DFT results

At the an optimally tuned hybrid with spin-orbit coupling level, ordered CuBSe₀.₅S₁.₅ (C2, monoclinic) shows a calculated band gap of 2.73 eV.
At the an optimally tuned hybrid with spin-orbit coupling level, spinel cadmium indium sulfide shows a calculated band gap of 2.56 eV. As measured, CdIn2S4 (Fd-3m) has a band gap of 2.3 eV (spinel).
At the hybrid DFT (HSE06) level, Sr2GaTaO6 (I4/m) shows a calculated band gap of 5.70 eV.
According to hybrid DFT (HSE06), InAsSe (P2₁/m, monoclinic) has a calculated band gap of 0.00 eV.